{"formula": "RbCsMgBr2Cl2", "sg": "I4mm", "xc": "PET-OMat-S (machine-learned potential)", "K0 [GPa]": 15}
{"formula": "Sr2AlNbO6", "sg": "Fm-3m", "case": "-1% biaxial strain in the (110) plane", "xc": "PBEsol", "softest optical mode frequency at q = 0 (negative if unstable) [cm^-1]": -68.93, "⟨ε∞⟩": 4.641, "direction-averaged n(0)": 2.154}